Relaxed structures from a DFT study of an O vacancy near the interface of HfO2/SiO2 on Si(001) (model 2)

They can include metastable forms and reference structures, such as a clean host or a free molecule. Learned potentials proposed many of the starting structures, and made any amorphous part.

A periodic cell (H8Hf66O259Si244, charge +2), relaxed in HSE06:
577
Lattice="10.8885 10.8885 0 -10.8885 10.8885 0 -0.2638 -0.329 39.0348" pbc="T T T"
O -2.938 7.977 0.183
O 7.952 7.975 0.212
O 2.738 8.067 0.281
O 2.684 18.942 0.275
O -8.229 13.461 0.362
O 2.686 13.463 0.374
Si 1.639 6.905 0.627
Si -1.877 9.172 0.555
Si 9.017 9.163 0.588
Si -3.526 12.524 0.648
Si -1.927 3.424 0.747
Si -4.051 6.874 0.667
Si 6.84 6.876 0.7
Si -7.083 9.166 0.735
Si -9.324 12.316 0.747
Si 7.35 12.498 0.667
Si -1.907 14.33 0.749
Si 1.614 17.765 0.663
Si 3.845 9.183 0.762
Si 1.607 12.306 0.764
Si -7.16 14.596 0.837
Si 3.783 14.588 0.796
Si -0.126 8.028 1.753
Si -0.132 18.904 1.785
Si -2.867 5.236 1.915
Si -5.427 13.401 1.864
Si 5.471 13.393 1.885
Si -2.864 16.121 1.931
Si -0.125 2.526 1.978
Si -8.232 10.716 2.037
Si -2.805 10.753 2.037
Si -0.107 13.408 1.967
Si 2.598 5.309 2.091
Si -5.535 8.023 2.063
Si 5.362 8.021 2.099
Si 2.68 10.715 2.069
Si 8.087 10.745 2.064
Si 2.642 16.183 2.072
Si -1.431 6.628 3.203
Si -1.435 17.51 3.226
Si 1.21 9.335 3.273
Si -6.802 12.074 3.305
Si 4.101 12.076 3.332
Si -4.201 14.795 3.329
Si 1.222 14.815 3.342
Si 6.697 14.801 3.331
Si 1.212 20.226 3.276
Si 1.194 3.935 3.358
Si 4.015 6.618 3.416
Si -4.201 9.422 3.384
Si 6.695 9.418 3.414
Si -1.37 12.023 3.384
Si 9.516 12.024 3.401
Si 4.029 17.509 3.405
Si -2.785 7.992 4.621
Si -8.228 13.448 4.631
Si 2.667 13.447 4.642
Si -2.781 18.875 4.645
Si -0.139 5.305 4.688
Si 2.595 8.001 4.668
Si -0.054 10.667 4.733
Si -2.794 13.428 4.656
Si 8.095 13.433 4.666
Si -5.531 16.126 4.734
Si 5.364 16.131 4.733
Si -0.119 16.183 4.68
Si 2.603 18.888 4.659
Si -0.051 21.555 4.74
Si -5.547 10.739 4.755
Si 5.35 10.738 4.778
Si -1.466 3.916 6.042
Si -4.142 6.633 6.016
Si 1.258 6.635 6.034
Si -6.93 9.349 6.045
Si -9.562 12.069 6.019
Si 1.324 12.066 6.018
Si -1.459 14.798 6.03
Si -4.148 17.515 6.022
Si 1.266 17.524 6.029
Si -1.449 9.323 6.051
Si 3.956 9.348 6.054
Si -4.151 12.095 6.053
Si 6.743 12.1 6.066
Si -6.906 14.783 6.065
Si 3.988 14.789 6.068
Si -1.443 20.212 6.061
Si -0.062 2.542 7.359
Si -2.815 5.276 7.402
Si 2.619 5.277 7.397
Si -5.538 7.977 7.369
Si -0.086 7.975 7.412
Si 5.348 7.973 7.374
Si -8.254 10.714 7.418
Si -2.811 10.707 7.394
Si 2.631 10.714 7.422
Si 8.083 10.71 7.402
Si -5.512 13.442 7.414
Si -0.063 13.428 7.356
Si 5.379 13.448 7.42
Si -2.81 16.158 7.396
Si 2.623 16.169 7.397
Si -0.076 18.862 7.413
Si 1.271 3.904 8.742
Si -4.177 9.328 8.732
Si 6.713 9.327 8.733
Si -6.869 12.064 8.744
Si -1.433 12.078 8.725
Si 4.018 12.068 8.743
Si 9.46 12.081 8.732
Si 1.271 14.793 8.737
Si -1.45 6.616 8.758
Si 3.989 6.629 8.76
Si 1.266 9.342 8.768
Si -4.157 14.814 8.776
Si 6.731 14.819 8.783
Si -1.444 17.502 8.751
Si 3.991 17.523 8.759
Si 1.27 20.234 8.77
Si -0.106 5.245 10.105
Si -2.816 7.974 10.105
Si 2.637 7.996 10.139
Si -5.526 10.688 10.086
Si -0.133 10.681 10.096
Si 5.363 10.69 10.083
Si -8.226 13.439 10.074
Si 2.661 13.443 10.072
Si -2.749 13.463 10.111
Si 8.141 13.467 10.115
Si -0.104 16.134 10.102
Si -5.536 16.165 10.126
Si 5.349 16.168 10.129
Si -2.807 18.862 10.098
Si 2.639 18.888 10.141
Si -0.128 21.574 10.103
Si 1.264 12.065 11.348
Si 1.23 6.611 11.445
Si -9.623 12.07 11.361
Si -4.124 12.051 11.373
Si 6.764 12.052 11.372
Si 1.23 17.503 11.444
Si -4.163 6.628 11.484
Si -1.492 9.329 11.495
Si -6.87 9.366 11.498
Si 4.021 9.366 11.491
Si -6.874 14.773 11.472
Si -1.414 14.818 11.547
Si 4.012 14.779 11.472
Si -4.152 17.515 11.474
Si -1.489 20.217 11.495
Si -1.413 3.931 11.555
Si 2.582 10.762 12.743
Si -5.44 13.372 12.747
Si 5.445 13.374 12.743
Si 0.025 2.511 12.812
Si 2.603 5.258 12.773
Si -0.148 7.932 12.841
Si 5.437 8.027 12.839
Si -2.854 10.733 12.826
Si 8.036 10.734 12.824
Si -8.306 10.763 12.753
Si 0.022 13.391 12.796
Si 2.6 16.151 12.775
Si -0.146 18.822 12.845
Si -2.846 5.283 12.909
Si -5.47 8.02 12.856
Si -2.841 16.172 12.906
Si 4.026 6.611 14.046
Si 1.259 9.347 14.072
Si -6.916 12.128 14.071
Si -1.393 12.055 14.1
Si 3.968 12.128 14.063
Si 9.492 12.055 14.103
Si 4.003 17.5 14.079
Si 1.258 20.236 14.082
Si 1.382 3.844 14.233
Si -4.154 14.688 14.22
Si 1.373 14.723 14.211
Si 6.727 14.687 14.22
Si -1.546 6.676 14.332
Si -4.224 9.465 14.296
Si 6.668 9.469 14.299
Si -1.547 17.566 14.333
Si 2.831 8.154 15.307
Si -5.92 15.779 15.289
Si 4.957 15.767 15.294
Si -0.362 4.918 15.368
Si -8.077 8.159 15.351
Si -0.237 10.522 15.422
Si -7.482 13.994 15.402
Si 3.386 13.989 15.394
Si -0.356 15.804 15.352
Si -0.241 21.411 15.427
Si -2.514 2.642 15.524
Si -6.007 10.523 15.511
Si 4.876 10.528 15.508
Si -2.504 13.534 15.524
Si -2.604 8.448 15.666
Si 8.284 8.447 15.674
O -1.469 3.839 15.889
O -7.014 9.286 15.886
O 3.876 9.282 15.871
O -1.462 14.732 15.896
O -1.365 9.461 15.999
O -1.359 20.342 16.006
O 2.14 7.399 16.573
H -10.482 11.157 16.608
H 0.41 11.152 16.606
O 2.107 18.348 16.646
H 5.269 5.25 16.705
O 0.365 5.36 16.74
H 5.259 16.114 16.713
O 0.421 16.241 16.696
O -2.831 12.764 16.932
O 8.047 12.77 16.936
O -5.803 11.258 16.968
O 5.051 11.268 16.965
O -7.06 13.584 16.972
O 3.782 13.581 16.97
O -3.31 8.301 17.172
O 7.576 8.301 17.174
Si 1.184 6.494 17.469
Si 1.186 17.36 17.498
Si -6.222 12.542 17.871
Si 4.636 12.552 17.871
O 0.07 7.489 18.104
O 0.031 18.252 18.196
Si -3.268 12.322 18.421
Si 7.589 12.325 18.419
O 2.082 5.651 18.531
O -3.261 10.679 18.518
O 7.579 10.687 18.507
O 2.105 16.492 18.524
Si -3.318 9.074 18.59
Si 7.577 9.077 18.595
O -4.795 12.904 18.599
O 6.067 12.924 18.583
O -6.936 7.317 19.081
O 3.91 7.401 19.06
O -7.297 12.326 19.099
O 3.579 12.357 19.12
O -6.816 9.875 19.37
O 4.138 9.935 19.397
Si -0.508 7.903 19.527
O -4.577 8.549 19.505
O -2.062 8.468 19.478
O 6.323 8.529 19.505
O -2.236 12.892 19.543
O -2.025 19.438 19.457
O -2.282 2.006 19.557
Si -0.545 18.773 19.586
Si 3.055 6.174 19.685
Si 3.061 16.999 19.697
Si -6.155 8.492 19.852
Si 4.749 8.524 19.855
O 4.14 5.13 20.235
Si -7.272 11.172 20.19
Si 3.639 11.211 20.219
O 0.54 8.806 20.291
O 4.104 15.934 20.285
O 0.552 19.655 20.312
O -0.849 6.556 20.411
O -0.918 17.468 20.547
O -0.416 3.695 20.639
O -0.416 14.646 20.586
O -4.203 5.815 20.656
O -4.142 16.66 20.748
Si -1.26 2.301 20.8
Si -1.239 13.241 20.795
O -0.198 1.037 20.936
O 2.029 6.588 20.897
O 2.017 17.433 20.894
O -8.668 10.756 20.952
O 2.241 10.763 20.964
O -0.149 12.007 20.992
Si -5.505 15.97 21.26
Si 5.398 15.953 21.253
Hf -2.676 6.823 21.386
O -6.666 8.337 21.406
O 4.237 8.35 21.408
O -6.3 11.524 21.417
O 4.601 11.58 21.451
Hf -2.659 17.599 21.618
Hf 1.966 8.504 21.673
O -5.334 14.426 21.665
O 5.642 14.429 21.696
Hf 1.972 19.367 21.686
Hf 0.138 5.242 21.785
O -3.89 10.507 21.823
O 6.992 10.502 21.849
Hf 0.222 16.108 21.8
Si -9.907 11.391 21.888
Si 1.02 11.414 21.922
O -2.079 2.312 22.216
O -2.1 13.28 22.183
O -1.831 8.713 22.265
O -1.833 19.57 22.317
O -1.803 5.584 22.537
O -4.114 7.925 22.545
Si -5.256 11.091 22.524
O 6.774 7.919 22.59
Si 5.633 11.106 22.556
Si -3.273 9.317 22.733
O -10.19 9.984 22.7
O 0.688 9.996 22.691
O -1.748 16.319 22.731
O -5.822 5.707 22.781
O 5.039 5.719 22.78
Si 7.616 9.316 22.76
O 1.526 1.62 22.881
O 0.553 7.323 22.942
O 1.638 12.46 22.945
O 0.573 18.192 22.955
O 1.991 4.978 23.098
O -0.034 14.634 23.115
O 2.039 15.869 23.117
O -0.155 3.892 23.236
O -7.988 8.143 23.505
O 2.879 8.156 23.493
O -4.93 12.355 23.499
O 5.976 12.36 23.546
Hf -5.98 7.712 23.588
Hf 4.884 7.73 23.584
O -5.604 9.931 23.632
O 5.256 9.937 23.641
Hf -5.53 14.444 23.594
Hf 5.39 14.489 23.624
Hf -0.522 8.79 23.935
Hf -1.808 14.192 23.901
Hf -1.854 3.185 23.954
Hf -0.489 19.665 23.97
Hf 1.531 3.186 24.114
Hf 1.597 14.065 24.136
O -2.986 9.865 24.235
O -3.697 3.946 24.337
O 7.875 9.87 24.264
O -7.265 13.753 24.313
O -3.722 14.844 24.27
Hf 1.961 6.512 24.41
O 3.684 13.751 24.35
Hf 1.982 17.396 24.443
O -1.917 7.624 24.907
O -1.907 18.523 24.928
O -0.197 2.351 25.216
O 3.8 6.57 25.178
O -4.74 7.521 25.25
O 6.137 7.509 25.235
O -0.155 13.272 25.233
O 3.832 17.432 25.174
Hf -4.291 11.273 25.262
Hf 6.589 11.28 25.299
O -2.662 12.728 25.272
O 8.22 12.683 25.324
O 0.699 5.212 25.421
O -0.073 10.199 25.366
O 0.664 16.083 25.36
O -0.054 21.078 25.389
O 0.664 7.794 25.574
O 0.678 18.676 25.585
O -5.682 15.269 25.858
O -1.796 15.319 25.92
O 5.248 15.291 25.896
O -1.801 4.438 25.953
O 1.964 3.227 26.141
Hf -0.912 6.29 26.081
Hf -0.91 17.165 26.107
O -5.114 12.854 26.168
O 2.022 14.195 26.162
Hf -1.12 0.786 26.331
Hf -3.298 8.573 26.316
Hf 7.571 8.55 26.327
Hf -1.117 11.705 26.296
O 5.838 12.866 26.285
O -5.257 10.04 26.441
Hf -7.005 13.677 26.406
Hf -3.737 14.433 26.375
Hf -3.731 3.607 26.48
O 5.609 10.036 26.452
Hf 3.917 13.668 26.451
O -2.73 10.518 26.6
O 8.152 10.491 26.64
Hf -5.671 6.342 26.743
Hf 5.211 6.315 26.705
Hf 0.184 3.662 27.038
Hf 1.061 9.326 27.013
Hf 0.22 14.547 27.044
Hf 1.126 20.235 27.022
O -7.859 8.916 27.246
O 2.969 8.964 27.338
O -7.537 11.924 27.31
O 3.365 11.927 27.287
O -1.77 7.656 27.389
O -1.836 18.482 27.424
O -4.01 16.109 27.476
O -4.072 5.232 27.616
O -1.17 2.272 27.729
O -1.146 13.145 27.747
O -4.449 7.786 27.801
O 6.386 7.751 27.775
O -0.227 5.522 27.877
O -10.729 10.925 27.852
O 0.064 10.878 27.861
O -0.174 16.403 27.86
O 3.864 6.264 28.214
Hf -6.413 10.227 28.156
Hf 4.476 10.258 28.179
O 3.829 17.187 28.2
O -3.634 13.658 28.321
O 3.85 14.435 28.342
O -7.079 14.466 28.307
O 0.812 8.051 28.523
O 1.137 13.55 28.547
O 7.194 13.761 28.472
O 0.766 18.932 28.473
O 1.094 2.733 28.576
O 6.471 10.114 29.032
O -4.427 10.213 29.054
Hf -0.911 7.086 29.224
Hf 2.766 7.72 29.244
Hf -7.976 12.838 29.192
Hf -8.177 7.853 29.291
Hf 2.913 12.73 29.254
Hf -0.935 18.021 29.266
O -8.395 10.094 29.398
O 2.655 10.522 29.413
O 4.819 11.979 29.357
Hf -3.687 15.437 29.408
Hf -0.284 1.322 29.476
O -6.26 11.827 29.468
Hf 6.807 12.052 29.517
Hf -0.319 12.242 29.488
Hf -3.78 4.586 29.645
O -6.357 8.635 29.569
O 4.492 8.64 29.581
O 8.751 11.474 29.599
Hf -4.291 12.187 29.711
O -1.984 16.358 29.743
O -2.072 5.53 29.82
Hf -4.428 8.232 29.808
Hf 6.449 8.16 29.802
Hf 4.028 15.783 29.847
O 5.967 6.082 29.939
Hf 4.157 4.845 29.968
O -2.247 8.409 30.029
O -5.035 6.143 30.056
O -2.253 11.703 30.066
O -2.301 19.323 30.057
O -5.22 14.267 30.19
O 2.629 16.988 30.443
O 2.707 6.07 30.483
O -9.314 12.164 30.546
O 1.468 12.244 30.604
O -0.143 10.369 30.665
O 5.522 14.503 30.68
O 2.977 3.293 30.868
O -0.075 6.461 30.931
O 2.904 14.243 30.859
O -0.279 21.367 30.904
O -0.379 13.799 31.048
O -0.161 17.387 31.015
O -0.342 2.836 31.052
O 1.992 8.329 31.098
O 1.795 19.156 31.115
O -2.916 3.712 31.328
Hf -2.003 10.108 31.256
Hf -9.14 10.239 31.305
Hf 8.63 10.244 31.306
Hf 1.883 10.308 31.278
O -3 14.742 31.324
Hf -1.111 4.738 31.535
O 7.151 11.951 31.463
O -3.945 9.348 31.606
Hf -1.132 15.664 31.569
O 6.826 9.159 31.676
O -4.424 12.253 31.66
Hf 1.416 2.769 32.049
O 3.616 10.589 32.136
Hf 1.393 13.682 32.074
O -5.961 15.744 32.116
Hf 1.582 6.607 32.233
Hf -4.609 14.093 32.239
Hf 6.346 13.72 32.326
Hf 1.568 17.462 32.262
O -7.529 10.112 32.437
O 0.841 4.636 32.461
O 0.806 15.543 32.505
O 5.364 7.462 32.659
O -5.469 7.783 32.74
O 1.259 11.648 32.962
O -9.592 11.707 32.968
Si 6.248 8.724 33.148
Si -4.48 9.014 33.104
O -1.83 5.419 33.203
Si 4.724 6.068 33.208
O -1.799 10.438 33.207
O 5.061 12.502 33.185
O 3.296 17.185 33.246
O 8.883 10.337 33.279
O -1.915 16.18 33.286
O 3.16 6.278 33.392
Si 4.382 11.082 33.454
O 0.589 7.664 33.563
O 0.59 18.415 33.669
O -5.306 10.228 33.798
O 6.185 15.018 33.764
Si -6.468 7.205 33.913
O 5.412 9.902 33.866
Si -6.92 10.047 33.913
O 7.48 8.372 34.142
O -3.26 8.574 34.073
O -4.586 14.134 34.201
O 1.641 13.553 34.41
O 1.621 2.681 34.451
O 5.608 5.747 34.505
Si -9.136 11.881 34.515
Si 1.771 11.861 34.486
O -7.12 8.562 34.576
Si 8.568 9.506 34.64
Si -2.152 9.666 34.603
O 3.267 11.312 34.645
O -7.663 11.252 34.749
Si -1.67 5.241 34.793
O -5.429 6.445 34.882
Si -1.672 15.967 34.861
O -0.735 3.899 35.004
O -0.668 14.682 35.014
Si -4.671 5.024 35.096
Si 0.091 7.697 35.089
Si -4.577 15.367 35.233
Si 0 18.484 35.158
O -0.825 9.018 35.259
O -0.955 19.784 35.259
O -3.107 5.144 35.512
O -0.879 6.459 35.46
O -0.954 17.23 35.53
Si 0.754 3.62 35.568
O -10.127 11.346 35.649
Si 0.826 14.471 35.571
O -3.051 15.696 35.641
O 0.837 11.329 35.668
O 1.598 4.941 35.796
O -2.868 10.496 35.798
O 1.612 15.83 35.801
O 7.879 10.342 35.854
O 1.369 7.559 36.092
O 1.247 18.406 36.209
O 5.402 15.288 36.341
O -5.458 15.137 36.547
Si 1.932 6.195 36.785
O 0.644 2.704 36.884
O 0.787 13.57 36.9
Si 1.87 17.051 36.858
Si 0.195 1.148 37.02
O 3.545 6.193 36.96
Si 0.301 12.026 37.046
O -1.4 1.053 37.074
O 3.478 17.078 37.054
O -1.293 11.988 37.153
Si 8.329 10.835 37.331
Si -2.488 10.903 37.322
Si 4.666 5.199 37.604
Si 4.67 16.077 37.551
O 7.108 11.542 38.143
O -3.731 11.595 38.112
O 1.126 5.927 38.171
O -1.901 9.641 38.17
O 8.99 9.63 38.204
O 1.073 16.73 38.235
O 0.928 11.33 38.344
O -10.057 11.371 38.33
H -1.816 3.473 38.393
O -5.111 6.028 38.371
O 5.767 6.057 38.403
H -1.804 14.394 38.399
O 4.027 14.916 38.441
O 3.906 4.144 38.524
H -6.736 9.418 38.545
H 4.206 9.448 38.586
